First-principles data

Calculations on a neutral Te vacancy (next to 1 Au and 3 Ga) in AuGaTe2 (space group P3m1) (36-atom cell, from the pure elements) with LDA yield a formation energy E_f of 1.41 eV.
With GGA-PBEsol, we obtain for Pb_{W} in TaWMoN3 (space group No. 146) (under +0.75% of biaxial strain in the (0001) plane, 1 in 4) a DOS near EF (about ±0.4 eV) of 0.432 states/eV per atom.
Calculations on Pb_{Bi} in a sheet of BiSbSTe2 (1 in 4) with GGA-PBEsol (remark: doubtful: it includes the strain energy of another functional's geometry) yield a ΔE_sub of 0.60 eV.
With PET-MAD-S 1.6 (machine-learned potential), we obtain for Hf2MnCo (space group No. 123) a volume per atom of 15.4 Å3/atom.
Calculations on MoSSe (space group No. 156) with HSE06@PBE yield a calculated direct band gap of 1.437 eV.
With GGA-PBEsol, we obtain for Zr_{Hf} (4-fold site) in Hf3Ge2 (space group No. 127) (16.7% Zr) a DOS near EF (about ±0.4 eV) of 0.633 states/eV per atom.
Calculations on a (111) film of Zr3Cd (about 8 Å thick, with Mg for the outermost Cd) with GGA-PBEsol yield a workfunction of 4.13 eV.
Calculations on HfZr5CN5 (space group Cm) with WC (remark: doubtful: it includes the strain energy of another functional's geometry) yield an E_mix (ref. Hf6CN5 and Zr6CN5, both C2/m) of -4.227 meV/atom.
With rev-vdW-DF2, we obtain for Al2CS (space group No. 166) a calculated E_gap of 0.00 eV.
With PBE+D3, we obtain for Sn substituting for In (site 2 of 2) in KNa3In2Al2 (space group P-4m2) (1 in 8) a ΔE_sub of 0.14 eV.
Calculations on L10 FeNi (space group P4/mmm) with MEAM (force field) yield a compression modulus of 180 GPa.
Calculations on WMo3S8 (space group Pmm2) with r2SCAN+D3(BJ) yield an a of 3.169 angstrom, a cell length b of 12.34 angstrom and a length of lattice vector c of 5.490 angstrom.